Simulation summary

Calculations on a (010) slab of naldrettite (Pd2Sb) (Sb termination above Pd and Pd) with DFT-r2SCAN yield a tensile surface stress averaged over directions of 0.2 N/m.